DFT results

Calculations on adsorbed atomic Si on the (111) surface of Cu (space group Fm-3m) (unreconstructed, with the B step (close-packed, with a triangular microfacet), on the vicinal (332) surface with terraces 11.7 Å wide, one Si per 7.6 Å of step, with Si in the terrace's middle, in an hcp hollow, bonded to 3 Cu of the terrace) with PBEsol yield a height relative to the unrelaxed terrace of 1.66 angstrom and a closest Si-Cu contact of 2.26 angstrom. With PBEsol, we obtain for S atom adsorption on the (110) surface of Mo (space group Im3̄m, No. 229) ((5 4 1̄) vicinal slab, no reconstruction, steps ∥ [11̄1], terraces 11.5 Å across, 1 S/8.1 Å of step, mid-terrace adsorption with 4-fold bonding to terrace Mo) a height relative to the unrelaxed terrace of 1.62 angstrom and a closest S-Mo contact of 2.36 angstrom.